crystal & symmetry & system & method & remark & result \\
\hline
YSi & Cmcm, orthorhombic & yttrium on the silicon site & DFT-r2SCAN & - & relaxation volume (192-site supercell) 20.2 Å³; distance from the defect atom to the nearest Si atom 2.78 Å; displacement of the Y defect atom from the center of its site 0.25 Å; Bader charge of the Y defect atom 0.02 e \\
zinc-blende InP & F$\bar{4}$3m, cubic & gallium incorporated on the indium sublattice, electrically neutral, 1x10^20 defects/cc & r2SCAN + T-matrix and Boltzmann transport & this method missed its lab check & lattice thermal conductivity at 200 K 57.4 W/(m K); lattice thermal conductivity at 400 K 29.6 W/(m K); lattice thermal conductivity at 600 K 18.8 W/(m K) \\
Hf$_{0.5}$Zr$_{0.5}$O$_2$:Al (Pca2₁, 6.25% cation-site substitution, 1.56% of O sites vacant for charge balance) & - & (001) thin film under -1% epitaxial strain, equal biaxial, one Hf$_{15}$Zr$_{15}$Al$_2$O$_{63}$ SQS supercell, single-domain, Cartesian 1 along the longest lattice vector of the polar cell, 3 along +P with fluorite as the zero of polarization & r2SCAN+rVV10 & not checked against measurements & piezoelectric constant e33 -1.15 C/m²; piezoelectric constant e31 -1.43 C/m²; piezoelectric constant e32 -1.60 C/m²; piezoelectric constant e15 -0.25 C/m²; piezoelectric constant e24 0.92 C/m² \\
Si–N bond-breaking reaction of SiF$_3$-NHSiH$_3$ (a cluster representing silicon nitride) with HF and HCl in water & - & reactants plus 3 explicit H2O, preformed etchant complex conc. 1 M, associative mechanism & DLPNO-CCSD(T)/CBS//B3LYP-D4 plus ωB97M-V/SMD solvation & this method missed its lab check; ωB97M-V's Si-N barriers are far below those from measured etch rates & Gibbs energy barrier at 25 °C (largest rise from the reactants or any minimum reached first) 61.4 kJ/mol; log10 of the Eyring rate per bond in s⁻¹ (25 °C, 1 mol/L of preassociated etchant) 2.0 \\
Dy$_2$O$_3$ & Ia$\bar{3}$, cubic & indium incorporated on the dysprosium sublattice, site 8a, first coordination shell 6 × O, average site–O distance 2.28 Å & DFT-r2SCAN & - & Bader charge of the In atom (defect charge 0) 1.94 e; Bader charge of the In atom (defect charge -2) 0.77 e \\
cubic In$_2$O$_3$ & - & tungsten incorporated on the indium sublattice, 24d site, 6-fold O coordination, mean distance 2.19 Å & DD-RSH-CAM & this charge state isn't settled & distance from the W atom to its nearest neighbour, O (charge +3) 1.85 Å; displacement of the W atom from the lattice site (charge +3) 0.02 Å; distance from the W atom to its nearest neighbour, O (charge +2) 1.91 Å; displacement of the W atom from the lattice site (charge +2) 0.01 Å \\
SiC & P63mc & In on Si's site at the double Shockley stacking fault (6,2) on (0001), 4H polytype, Zhdanov numbers counted towards the Si face, charge -1 & r2SCAN (VASP) & not checked against measurements; uncertain by about 0.01 eV from the potential step across the fault & segregation energy (on the site nearest the fault plane, negative if bound, from the bulk's hexagonal site, from the side of the polar fault on which the guest's energy is lower) 0.222 eV; segregation energy (on the lowest site near the fault, negative if bound, from the bulk's hexagonal site, from the side of the polar fault on which the guest's energy is lower) 0.084 eV \\
HfO$_2$ (Pbcn, SG 60) with calcium at 3.12% of cation sites, charge neutrality being kept by oxygen vacancies at 1.56% of oxygen sites & - & epitaxial constraint: polar phase (111), biaxial strain +3%, orientation of lowest energy for this phase, 1 SQS, Hf$_{31}$CaO$_{63}$ & HSE06 on r2SCAN+rVV10 geometries & not checked against measurements & energy relative to the polar Pca21 film -2.3 meV per formula unit \\